Task: estimate the rev-vdW-DF2 result for H2O2 adsorbed on Rh(111) precovered with 3.0 CH2CHCH2 per nm² (1.01 nm² cell).
Answer: net Bader charge of the adsorbate -0.08 e, adsorption-induced work function change 0.27 eV and harmonic ν$_{max}$ of the adsorbate 3342 cm-1